DFT results

Cu1 Ga1 Ru1 Zn1 (F-43m) by r2SCAN → Ru 4d PDOS per atom integrated over occupied states 7.8, Ru 4d-band center vs. E_F (occupied states) -2.29 eV, Cu 3d PDOS per atom integrated over occupied states 9.7, Cu 3d-band center vs. E_F (occupied states) -3.72 eV, Zn 3d PDOS per atom integrated over occupied states 9.9, Zn 3d-band center vs. E_F (occupied states) -7.77 eV